DFT results

With PBE0-D3(BJ)//ωB97X-D3(BJ), we obtain for the gas-phase ion-pair formation e⁻ + Zr(iPr)(OMe)3 → Zr(iPr)(OMe)2⁺ (rearranged) + OCH3⁻ + e⁻ (remark: not checked against measurements) a thermodynamic threshold energy at 0 K of 8.92 eV.